NiPt2CuGe4 [P2/m] was studied in r²SCAN+rVV10, where its magnetic moment equals 0.00 μB per atom.
Within DFT-r2SCAN, Y2Zn2O5 [C2/c] is found to have a magnetic moment of 0.00 μB per atom.
BiCuNi2O6 [Ibca] was studied in r²SCAN+U+rVV10, where its magnetic moment equals 0.20 μB per atom.
YCu3InTc3O12 [R-3] was studied in r²SCAN+U, where its magnetic moment equals 0.30 μB per atom.